We ran HSE06+D3(BJ) on Al₂NP (R3m) (biaxial ε∥ = -0.8%, (101̄0) plane) and found that its theoretical lowest direct bandgap is 0.310 eV.

We ran LC-ωPBE on hexagonal diamond Si (remark: doubtful: it includes the strain energy of another functional's geometry) and found that its structural energy difference relative to the P43212 form is -192.3 meV/atom.

We ran PET-MAD-S 1.6 (machine-learned potential) on K₂CdPb (Cmcm) and found that its K0 is 11 GPa.

We ran SevenNet-l3i5 (machine-learned potential) on Ca₄N₄ClF (C2) and found that its heat of formation is -1.4 eV/atom.

When TaFeNi₂ (I4/mmm) is calculated with BEEF-vdW, the total magnetic moment per atom is 0.5 μ_B/atom.

We ran r2SCAN+SOC on Ta₂AlC (P6₃/mmc) (at 15 gigapascals) and found that its average volume per atom is 13 Å³ per atom.

When Rh₄AuCd₃ (P4/mmm) is calculated with PBEsol, the theoretical bandgap energy is 0.0 eV.

When PtPdGe₂ (Pmn2₁) is calculated with HLE17, the DOS near EF (about ±0.2 eV) is 0.282 states/eV per atom.

When USn (R3̄m) is calculated with r²SCAN (remark: doubtful), the lowest optical-branch frequency at the BZ center (negative for an imaginary mode) is 53.89 cm-1.

We ran r²SCAN on Ti₂NbSiGe₅ (C2) and found that its average volume per atom is 16 Å³ per atom.

When Ga₂AlBP₃Sb (P3m1) is calculated with HSE06, the DOS near EF (about ±0.2 eV) is 0.084 states/eV per atom.

When ordered Sr₀.₈Ca₀.₂S (I4/mmm) is calculated with HSE06, the theoretical lowest direct bandgap is 3.511 eV.